DFT results

According to DFT-LDA, a bilayer of H-WSTe (S-W-Te from the bottom) on H-WSTe (Te-W-S from the bottom) sliding from AbA BcB to AbA CaC stacking (stacking sequence read from the bottom up, capital letters denote anions) (remark: not checked against measurements) has an in-plane lattice constant held at the single-layer value of 3.300 angstrom, a change in the electrostatic potential discontinuity, top-side minus bottom-side vacuum of 225.9 mV, a switchable 2D sheet polarization (half the size of the change in dipole per area normal to the plane) of 1.000 pC/m, an activation energy for interlayer sliding of 20.85 meV per unit cell, a sliding barrier per area ΔE/A of 2.211 meV/Å^2 and an interlayer shear strength of 593 MPa.
At the DFT-LDA level, a bilayer of ZrSSe (Se-Zr-S from the bottom) on ZrSSe (S-Zr-Se from the bottom) sliding from AbC AcB to AbC BaC stacking (stacking sequence read from the bottom up, capital letters denote anions) (remark: not checked against measurements) shows an in-plane lattice constant held at the single-layer value of 3.657 angstrom, a change in the electrostatic potential discontinuity, top-side minus bottom-side vacuum of -255.4 mV, a switchable 2D sheet polarization (half the size of the change in dipole per area normal to the plane) of 1.131 pC/m, an activation energy for interlayer sliding of 14.14 meV per unit cell, a sliding barrier per area ΔE/A of 1.221 meV/Å^2 and an interlayer shear strength of 294 MPa.
According to r2SCAN meta-GGA, an α-In2Se3-type monolayer of GaInSe2Te (Se-Ga-Te-In-Se from the bottom) (relaxed from a polar start, fourfold metal below and sixfold above) (remark: not checked against measurements; another form is lower than the polar one) has a unit-cell parameter of 4.020 angstrom.
At the optB86b-vdW level, a bilayer of GaSe-type Ga2SSe (Se-Ga-Ga-S from the bottom) on PtSe2 sliding from AbC AccA to AbC BaaB stacking (stacking listed bottom to top, anions in uppercase, layers strained to a common in-plane lattice constant) (remark: not checked against measurements) shows a unit-cell parameter of 3.696 angstrom, a change in the electrostatic potential discontinuity, top-side minus bottom-side vacuum of -117.5 mV and a switchable 2D sheet polarization (half the size of the change in dipole per area normal to the plane) of 0.520 pC/m.
At the rev-vdW-DF2 level, MoSSe (S-Mo-Se upward) sliding atop MoSSe (Se-Mo-S upward) from AbA BcB to AbA CaC stacking (anion sites in capitals, lowest plane first, at a biaxial strain of +2%) (remark: not checked against measurements) shows an a (fixed at the monolayer value for the given strain) of 3.292 angstrom, a change in the electrostatic potential discontinuity, top-side minus bottom-side vacuum of 161.6 mV, a switchable 2D sheet polarization (half the size of the change in dipole per area normal to the plane) of 0.715 pC/m, a 2D elastic stiffness constant C11 of the monolayer of 108.7 N/m and a 2D elastic stiffness constant C12 of the monolayer of 25.1 N/m.
At the DFT-LDA level, a parallel bilayer of boron phosphide sliding from Ab Bc to Ab Ca stacking (stacking sequence read from the bottom up, capital letters denote anions) (remark: not checked against measurements) shows an in-plane lattice constant held at the single-layer value of 3.181 angstrom, a change in the electrostatic potential discontinuity, top-side minus bottom-side vacuum of -292.4 mV, a switchable 2D sheet polarization (half the size of the change in dipole per area normal to the plane) of 1.294 pC/m, an activation energy for interlayer sliding of 12.32 meV per unit cell, a sliding barrier per area ΔE/A of 1.405 meV/Å^2 and an interlayer shear strength of 383 MPa.
At the rev-vdW-DF2 level, a pair of identically oriented GaSe monolayers undergoing interlayer slip from AbbA BccB to AbbA CaaC stacking (anion sites in capitals, lowest plane first, at a biaxial strain of +4%) (remark: not checked against measurements) shows an a (fixed at the monolayer value for the given strain) of 3.934 angstrom, a change in the electrostatic potential discontinuity, top-side minus bottom-side vacuum of 25.2 mV, a switchable 2D sheet polarization (half the size of the change in dipole per area normal to the plane) of 0.111 pC/m, a 2D elastic stiffness constant C11 of the monolayer of 53.8 N/m and a 2D elastic stiffness constant C12 of the monolayer of 7.9 N/m.